Calculated properties

Task: estimate the DFT (r2SCAN) result for a Zn atom (bonded to 4 O at 1.92 to 2.07 Å) in amorphous gallium-zinc oxide (1:5 Ga:Zn) (melt-quench model no. 6, without defects) (remark: such values missed their lab check; a learned potential made the glass).
Answer: ⁶⁷Zn NMR quadrupolar coupling parameter C_Q -17.3 MHz and EFG asymmetry parameter η 0.36